[DFT (PBEsol)] CsKZnSn in Ama2: orientationally averaged effective hole mass (harmonic average) = 1.538 m_0, arithmetic mean of the Voigt and Reuss shear moduli = 5.49 GPa, modulus of elasticity (Hill average) = 14.54 GPa, νH = 0.324, vL (polycrystal) = 2.339 km/s